Simulation summary

HSE06 run on θ-Al2O3 [C2/m], N on O's site next to a vacancy of Al, charge +1, spin 1/2, on the Al site with 4 O at a mean 1.77 Å and the O site with 3 Al at a mean 1.83 Å, about C1 symmetry, nucleus: Al with 6 O at 1.83 to 2.00 Å, 2.7 Å from the atom with the most spin (remark: the isotropic part lacks core polarization) finished: principal ²⁷Al hyperfine coupling of smallest magnitude = 31.6 MHz, intermediate-magnitude principal value of the ²⁷Al hyperfine tensor = 32.0 MHz, principal ²⁷Al hyperfine coupling of largest magnitude = 43.3 MHz
HSE06 run on aluminum nitride (AlN), substitutional scandium on the aluminum site paired with a nitrogen vacancy defect, charge 0, spin 1/2, about Cs symmetry, nucleus: Al with 4 N at 1.86 to 1.90 Å, 3.26 Å from the atom with the most spin, mean of 2 alike (remark: the isotropic part lacks core polarization) finished: principal ²⁷Al hyperfine coupling of smallest magnitude = 8.68 MHz, intermediate-magnitude principal value of the ²⁷Al hyperfine tensor = 8.69 MHz, principal ²⁷Al hyperfine coupling of largest magnitude = 11.1 MHz